Calculated properties

| Compound | Case | Theory | Remark | Result |
|---|---|---|---|---|
| OH⁻ etching of the Si–Sb bond of Si(OH)3–SbH2 in water, a cluster representation of antimony-doped silicon | 3 additional explicit H₂O, etchant at 1 mol L⁻¹, associative reaction path | r2SCAN-D4/SMD//B3LYP-D4 | this method missed its lab check | Gibbs energy of activation at 25 °C taken as the largest increase from the reactants or any preceding minimum 53.3 kJ/mol; log10 of the pseudo-first-order Eyring rate constant per bond in s⁻¹ at 25 °C and 1 mol/L etchant 3.5 |
| Si–O bond-breaking reaction of the HF2⁻ anion with the gallium silicate cluster Si(OH)3-OGa(OH)2(H2O) in water | microsolvated by 3 additional waters, etchant at 1 mol L⁻¹, second alternative to the lowest-energy path found, associative mechanism | r2SCAN-D4/SMD//B3LYP-D4 | this method missed its lab check; the metal has fewer neighbors than in many solids, so may react far more easily than its film; the metal may hold too few waters; forms with a further bridge, which can be much lower, were left out | Gibbs energy of activation at 25 °C taken as the largest increase from the reactants or any preceding minimum 54.8 kJ/mol |
| the aqueous cleavage of the Ge-Si bond of GeH2(SiH3)-SiH3 (a cluster model of SiGe) by OH⁻ | 1 further explicit water, etchant at 1 mol/L, direct path with no adduct | r2SCAN-D4/SMD//B3LYP-D4 | this method missed its lab check; with so few waters the barrier may be far off; ωB97M-V's barriers for Ge and SiGe are far above those from measured etch rates | Gibbs energy of activation at 25 °C taken as the largest increase from the reactants or any preceding minimum 83.3 kJ/mol; log10 of the pseudo-first-order Eyring rate constant per bond in s⁻¹ at 25 °C and 1 mol/L etchant -1.8 |
| acid hydrolysis of the Si–N bond in the silicon nitride cluster model SiF3-NHSiH3 by H3O⁺ in aqueous solution | 4 additional explicit H₂O, etchant at 1 mol L⁻¹, associative reaction path | r2SCAN-D4/SMD//B3LYP-D4 | this method missed its lab check; probably too high, as the hydronium must stay beside the bond; ωB97M-V's Si-N barriers are far below those from measured etch rates | Gibbs energy of activation at 25 °C taken as the largest increase from the reactants or any preceding minimum 37.0 kJ/mol; log10 of the pseudo-first-order Eyring rate constant per bond in s⁻¹ at 25 °C and 1 mol/L etchant 6.3 |
| the aqueous cleavage of the Si-H bond of Si(SiH3)3-H (a cluster model of silicon) by F⁻ | 2 further explicit waters, etchant at 1 mol/L, associative path | r2SCAN-D4/SMD//B3LYP-D4 | this method missed its lab check | Gibbs energy of activation at 25 °C taken as the largest increase from the reactants or any preceding minimum 92.0 kJ/mol; log10 of the pseudo-first-order Eyring rate constant per bond in s⁻¹ at 25 °C and 1 mol/L etchant -3.3 |
| breaking of the In-N bond in a cluster model of InN, InCl2(H2O)-NHIn(OH)2(H2O), on reaction with HF2⁻ in the aqueous phase | pathway other than the lowest located, new ligand first coordinates at the metal center, 3 additional waters treated explicitly, 1 molar etchant | LC-ωPBE-D3(BJ)/SMD//B3LYP-D4 | this method missed its lab check; the metal has fewer neighbors than in many solids, so may react far more easily than its film; the metal may hold too few waters; ωB97M-V's barriers on metals are below measured ones; forms with a further bridge, which can be much lower, were left out | Gibbs energy of activation at 25 °C taken as the largest increase from the reactants or any preceding minimum 74.2 kJ/mol |
| the aqueous oxidation of the In-P bond of In(OH)2(H2O)-PH2 (a cluster model of InP) by H2O2 | 2 further explicit waters, etchant at 1 mol/L, an alternative to the lowest path found, multistep oxidation | r2SCAN-D4/SMD//B3LYP-D4 | this method missed its lab check; the metal has fewer neighbors than in many solids, so may react far more easily than its film; the metal may hold too few waters; ωB97M-V's barriers on metals are below measured ones | Gibbs energy of activation at 25 °C taken as the largest increase from the reactants or any preceding minimum 80.5 kJ/mol |
| aqueous oxidation of the Si-Sb bond of SiF3-SbH2 (a cluster model of antimony-doped silicon) by H2O2 | explicit solvation by 3 extra waters, 1 molar etchant, oxidation in more than one elementary step | LC-ωPBE-D3(BJ)/SMD//B3LYP-D4 | this method missed its lab check | Gibbs energy of activation at 25 °C taken as the largest increase from the reactants or any preceding minimum 75.6 kJ/mol; log10 of the pseudo-first-order Eyring rate constant per bond in s⁻¹ at 25 °C and 1 mol/L etchant -0.5 |
| aqueous-phase H2O2 oxidation of the SiH(SiH3)2-SiH3 cluster model of Si at its Si-Si bond | explicit solvation by 2 extra waters, 1 molar etchant, oxidation in more than one elementary step | PBE0-D3(BJ)/SMD//B3LYP-D4 | this method missed its lab check | Gibbs energy of activation at 25 °C taken as the largest increase from the reactants or any preceding minimum 126.3 kJ/mol; log10 of the pseudo-first-order Eyring rate constant per bond in s⁻¹ at 25 °C and 1 mol/L etchant -9.3 |
| aqueous Si-Ge scission with HF as the etching species (Si(GeH3)(OH)2-GeH3 cluster for SiGe) | 6 additional explicit H₂O, etchant at 1 mol L⁻¹, associative reaction path | PBE0-D3(BJ)/SMD//B3LYP-D4 | this method missed its lab check; ωB97M-V's barriers for Ge and SiGe are far above those from measured etch rates | Gibbs energy of activation at 25 °C taken as the largest increase from the reactants or any preceding minimum 57.6 kJ/mol; log10 of the pseudo-first-order Eyring rate constant per bond in s⁻¹ at 25 °C and 1 mol/L etchant 2.7 |
| breaking of the Si-O bond in a cluster model of SiO2, Si(OSiH3)(OH)2-OSiH3, on reaction with HF2⁻ in the aqueous phase | 6 additional explicit H₂O, etchant at 1 mol L⁻¹, associative reaction path | LC-ωPBE-D3(BJ)/SMD//B3LYP-D4 | this method missed its lab check | Gibbs energy of activation at 25 °C taken as the largest increase from the reactants or any preceding minimum 46.9 kJ/mol; log10 of the pseudo-first-order Eyring rate constant per bond in s⁻¹ at 25 °C and 1 mol/L etchant 4.6 |
| aqueous cleavage of the Si-O bond of Si(OH)3-OAs(OH)2 (a cluster model of arsenic-doped oxide) by water (helped by NH3) | 3 additional explicit H₂O, etchant at 1 mol L⁻¹, associative reaction path | LC-ωPBE-D3(BJ)/SMD//B3LYP-D4 | this method missed its lab check | Gibbs energy of activation at 25 °C taken as the largest increase from the reactants or any preceding minimum 57.5 kJ/mol; log10 of the pseudo-first-order Eyring rate constant per bond in s⁻¹ at 25 °C and 1 mol/L etchant 2.7 |
| OH⁻-induced rupture of the Si–F bond of Si(OH)3-F in aqueous media | 4 additional explicit H₂O, etchant at 1 mol L⁻¹, associative reaction path | LC-ωPBE-D3(BJ)/SMD//B3LYP-D4 | this method missed its lab check | Gibbs energy of activation at 25 °C taken as the largest increase from the reactants or any preceding minimum 44.2 kJ/mol; log10 of the pseudo-first-order Eyring rate constant per bond in s⁻¹ at 25 °C and 1 mol/L etchant 5.1 |
| acidic W–N hydrolysis of WO2(OH)-NHWO2OH (oxidized W nitride surface cluster) with H3O⁺(aq) | reactants plus 3 explicit H2O, etchant conc. 1 M, hydrolysis route | PBE0-D3(BJ)/SMD//B3LYP-D4 | this method missed its lab check; the metal has fewer neighbors than in many solids, so may react far more easily than its film; the metal may hold too few waters; ωB97M-V's barriers on metals are below measured ones; forms with a further bridge, which can be much lower, were left out | Gibbs energy of activation at 25 °C taken as the largest increase from the reactants or any preceding minimum 37.4 kJ/mol; log10 of the pseudo-first-order Eyring rate constant per bond in s⁻¹ at 25 °C and 1 mol/L etchant 6.2 |
| acid hydrolysis of the Si–N bond in the silicon nitride cluster model SiF3-NHSi(OH)3 by H3O⁺ in aqueous solution | 3 additional explicit H₂O, etchant at 1 mol L⁻¹, alternative pathway (associative) rather than the lowest found | LC-ωPBE-D3(BJ)/SMD//B3LYP-D4 | this method missed its lab check; ωB97M-V's Si-N barriers are far below those from measured etch rates | Gibbs energy of activation at 25 °C taken as the largest increase from the reactants or any preceding minimum 56.9 kJ/mol |
| wet-etch step in which the Ge-O bond of the SiGe oxide model Ge(OH)3-OSiH3 is acid-hydrolyzed with aqueous H3O⁺ | 2 additional explicit H₂O, etchant at 1 mol L⁻¹, associative reaction path | PBE0-D3(BJ)/SMD//B3LYP-D4 | this method missed its lab check; probably too high, as the hydronium must stay beside the bond | Gibbs energy of activation at 25 °C taken as the largest increase from the reactants or any preceding minimum 58.4 kJ/mol; log10 of the pseudo-first-order Eyring rate constant per bond in s⁻¹ at 25 °C and 1 mol/L etchant 2.6 |
| the aqueous cleavage of the Ge-N bond of GeF3-NHGe(OH)3 (a cluster model of the oxidised surface of a nitride of Ge) by HF with H3O⁺ | 3 further explicit waters, etchant at 1 mol/L, its parts already together, an alternative to the lowest path found, associative path | LC-ωPBE-D3(BJ)/SMD//B3LYP-D4 | this method missed its lab check; rough, as a constrained structure stands in for a saddle | Gibbs energy of activation at 25 °C taken as the largest increase from the reactants or any preceding minimum 48.1 kJ/mol |
| aqueous cleavage of the Si-C bond of SiF3-CH2SiH3 (a cluster model of SiC or SiCO) by F⁻ with NH4⁺ | 3 additional explicit water molecules, 1 M preassociated etchant, alternative associative pathway, not the lowest path found | PBE0-D3(BJ)/SMD//B3LYP-D4 | this method missed its lab check; rough, as a constrained structure stands in for a saddle | Gibbs energy of activation at 25 °C taken as the largest increase from the reactants or any preceding minimum 131.2 kJ/mol |
| aqueous Sn–N bond cleavage by HF and H3O⁺ in the SnF3-NHSn(OH)3 cluster model of an oxidized tin nitride surface | 1 M pre-complexed etchant, +3 explicit H2O, new metal-ligand bond forms first | r2SCAN-D4/SMD//B3LYP-D4 | this method missed its lab check; the metal has fewer neighbors than in many solids, so may react far more easily than its film; the metal may hold too few waters; ωB97M-V's barriers on metals are below measured ones; forms with a further bridge, which can be much lower, were left out | Gibbs energy of activation at 25 °C taken as the largest increase from the reactants or any preceding minimum 90.3 kJ/mol; lg(k/s⁻¹) per bond from Eyring theory at 25 °C and c(preassociated etchant) = 1 mol/L -3.0 |
| H3PO4-mediated Si–O bond hydrolysis in Si(OSiH3)2(OH)–OH (SiO2 cluster model) in water | 3 additional explicit H₂O, etchant at 1 mol L⁻¹, associative reaction path | ωB97M-V/C-PCM//B3LYP-D4 | this method missed its lab check | Gibbs energy of activation at 25 °C taken as the largest increase from the reactants or any preceding minimum 81.3 kJ/mol; log10 of the pseudo-first-order Eyring rate constant per bond in s⁻¹ at 25 °C and 1 mol/L etchant -1.4 |
| the aqueous cleavage of the Ge-Se bond of GeH2(OH)-SeGeH3 (a cluster model of GeSe) by HF | 3 further explicit waters, etchant at 1 mol/L, associative path | PBE0-D3(BJ)/SMD//B3LYP-D4 | this method missed its lab check | Gibbs energy of activation at 25 °C taken as the largest increase from the reactants or any preceding minimum 63.9 kJ/mol; log10 of the pseudo-first-order Eyring rate constant per bond in s⁻¹ at 25 °C and 1 mol/L etchant 1.6 |
| aqueous cleavage of the Hf-N bond of Hf(NH2)3-NHHf(NH2)3 (a cluster model of a nitrogen-rich nitride of Hf) by F⁻ | 3 additional explicit water molecules, 1 M etchant, pathway in which the metal first binds the incoming group | r2SCAN-D4/SMD//B3LYP-D4 | this method missed its lab check; another path, with a much lower barrier, may be taken instead; the metal has fewer neighbors than in many solids, so may react far more easily than its film; the metal may hold too few waters; ωB97M-V's barriers on metals are below measured ones; forms with a further bridge, which can be much lower, were left out | Gibbs energy of activation at 25 °C taken as the largest increase from the reactants or any preceding minimum 50.6 kJ/mol; log10 of the pseudo-first-order Eyring rate constant per bond in s⁻¹ at 25 °C and 1 mol/L etchant 3.9 |
| breaking of the germanium–silicon bond of GeH3-SiH3, a cluster mimicking SiGe, by the F⁻ anion with the NH4⁺ cation in water | with 3 additional explicit waters, etchant as a preformed complex at 1 M, direct adduct-free alternative to the lowest pathway located | LC-ωPBE-D3(BJ)/SMD//B3LYP-D4 | this method missed its lab check; rough, as a constrained structure stands in for a saddle; ωB97M-V's barriers for Ge and SiGe are far above those from measured etch rates | Gibbs energy of activation at 25 °C taken as the largest increase from the reactants or any preceding minimum 182.9 kJ/mol |
| Si–N bond cleavage in Si(NHSiH3)2(NH2)-NHSiH3 (a silicon nitride cluster model) by OH⁻ with N(CH3)4⁺ in aqueous solution | 3 more waters included explicitly, 1 mol dm⁻³ etchant with its components already associated, proceeds associatively | ωB97M-V/C-PCM//B3LYP-D4 | this method missed its lab check; ωB97M-V's Si-N barriers are far below those from measured etch rates | Gibbs energy of activation at 25 °C taken as the largest increase from the reactants or any preceding minimum 52.3 kJ/mol; lg(k/s⁻¹) per bond from Eyring theory at 25 °C and c(preassociated etchant) = 1 mol/L 3.6 |
| the aqueous cleavage of the Si-N bond of Si(NH2)2F-NHSiH3 (a cluster model of silicon nitride) by water (helped by H3PO4) | 3 further explicit waters, etchant at 1 mol/L, an alternative to the lowest path found, associative path | LC-ωPBE-D3(BJ)/SMD//B3LYP-D4 | this method missed its lab check; ωB97M-V's Si-N barriers are far below those from measured etch rates | Gibbs energy of activation at 25 °C taken as the largest increase from the reactants or any preceding minimum 66.5 kJ/mol |
| hydrolytic cleavage of the silicon–oxygen bond of the low-k organosilicate model compound Si(CH3)(OH)2-OSiH3 by H3O⁺ in aqueous acid | without additional explicit water molecules, etchant 1 mol L⁻¹, associative route | LC-ωPBE-D3(BJ)/SMD//B3LYP-D4 | this method missed its lab check; with so few waters the barrier may be far off | Gibbs energy of activation at 25 °C taken as the largest increase from the reactants or any preceding minimum 76.1 kJ/mol; log10 of the pseudo-first-order Eyring rate constant per bond in s⁻¹ at 25 °C and 1 mol/L etchant -0.5 |
| SiF3-C2H5 cluster (modelling a low-k film, as deposited or after a plasma) undergoing Si-C bond cleavage by HF2⁻ in water | 3 additional explicit H₂O, etchant at 1 mol L⁻¹, associative reaction path | PBE0-D3(BJ)/SMD//B3LYP-D4 | this method missed its lab check | Gibbs energy of activation at 25 °C taken as the largest increase from the reactants or any preceding minimum 120.8 kJ/mol; log10 of the pseudo-first-order Eyring rate constant per bond in s⁻¹ at 25 °C and 1 mol/L etchant -8.4 |
| aqueous Si-O scission with H3PO4 as the etching species (SiF3-OSiH3 cluster for SiO2) | 2 additional explicit H₂O, etchant at 1 mol L⁻¹, associative reaction path | LC-ωPBE-D3(BJ)/SMD//B3LYP-D4 | this method missed its lab check | Gibbs energy of activation at 25 °C taken as the largest increase from the reactants or any preceding minimum 48.5 kJ/mol; log10 of the pseudo-first-order Eyring rate constant per bond in s⁻¹ at 25 °C and 1 mol/L etchant 4.3 |
| the aqueous oxidation of the Si-H bond of SiH2(GeH3)-H (a cluster model of SiGe) by H2O2 with HF | 3 further explicit waters, etchant at 1 mol/L, its parts already together, multistep oxidation | LC-ωPBE-D3(BJ)/SMD//B3LYP-D4 | this method missed its lab check | Gibbs energy of activation at 25 °C taken as the largest increase from the reactants or any preceding minimum 160.1 kJ/mol; lg(k/s⁻¹) per bond from Eyring theory at 25 °C and c(preassociated etchant) = 1 mol/L -15.2 |
| the aqueous cleavage of the Si-O bond of Si(OSiH3)2(NH2)-OSiH3 (a cluster model of silicon oxynitride) by H3PO4 | 3 further explicit waters, etchant at 1 mol/L, a second alternative to the lowest path found, associative path | LC-ωPBE-D3(BJ)/SMD//B3LYP-D4 | this method missed its lab check | Gibbs energy of activation at 25 °C taken as the largest increase from the reactants or any preceding minimum 57.6 kJ/mol |
| reaction in water of the OH⁻ anion with the silicon nitride model compound SiF3-N(SiH3)2 to break the Si–N bond | 2 additional explicit H₂O, etchant at 1 mol L⁻¹, associative reaction path | DLPNO-CCSD(T)/CBS//B3LYP-D4 plus ωB97M-V/SMD solvation | this method missed its lab check; ωB97M-V's Si-N barriers are far below those from measured etch rates | Gibbs energy of activation at 25 °C taken as the largest increase from the reactants or any preceding minimum 83.2 kJ/mol; log10 of the pseudo-first-order Eyring rate constant per bond in s⁻¹ at 25 °C and 1 mol/L etchant -1.8 |
| aqueous cleavage of the Si-Si bond of SiH(OH)-SiH2 in the ring SiH(OH)(SiH2)5 (a cluster model of amorphous silicon) by HF | 3 additional explicit H₂O, etchant at 1 mol L⁻¹, associative reaction path | ωB97M-V/C-PCM//B3LYP-D4 | this method missed its lab check | Gibbs energy of activation at 25 °C taken as the largest increase from the reactants or any preceding minimum 88.0 kJ/mol; log10 of the pseudo-first-order Eyring rate constant per bond in s⁻¹ at 25 °C and 1 mol/L etchant -2.6 |